Computed values

Calculations on a polar o-phase (Pca21) Hf<sub>0.5</sub>Zr<sub>0.5</sub>O<sub>2</sub> (001) film with 6 layers of metal ions and vacuum on both sides (P ∥ c, Hf/Zr layer-ordered, 1×2 supercell, passivated by 2 OH⁻ on the +P face and 2 H⁺ on the −P face, 1 Zn_Hf + 1 V_O per 53 Å², dopants in the top cation layer of the +P face) with r2SCAN+rVV10 (remark: not checked against measurements; the doped film is only metastable) yield an E<sub>sol</sub> (wurtzite ZnO consumed, monoclinic HfO<sub>2</sub> released) of 0.337 eV per Zn.